Calculated properties

r2SCAN+D4 gives CuBe [Pm3̄m] a DOS within ~0.2 eV of E_F of 0.232 states/eV per atom and a mean magnitude of the group velocity on the Fermi surface of 11.82 10⁵ m/s.
PET-MAD-S 1.6 (machine-learned potential) gives cesium hexafluoroiodate(V) [R3̄] an elastic stiffness c44 of 4.68 GPa, a ν_H of 0.242, a longitudinal sound speed in the polycrystalline material of 2.475 km s⁻¹, a transverse wave speed c_T in a polycrystalline solid of 1.445 km s⁻¹ and an elastic Debye temperature θ_D of 179.5 K.